First-principles data

Formula  Symmetry  Functional  Volume of the MLFF-optimized structure without DFT optimization [Å³ per atom]  ΔEf with both energy and relaxation from an ML potential instead of DFT [eV atom⁻¹]  Energy relative to competing phases from a machine-learning potential, on a geometry optimized with the potential but not with DFT [meV per atom]
CeSiB₃  Cmmm  a learned potential, on a structure that the potential relaxed and DFT didn't  12.85  -0.566  30